Calculated properties

Task: estimate the G0W0 with spin-orbit coupling result for Y2Se3 in C2/c.
Answer: calculated band gap 2.53 eV

Task: estimate the HSE06 with spin-orbit coupling result for rhombohedral Be₄Si₃BC₃N in R3m, rhombohedral.
Answer: calculated band gap 1.35 eV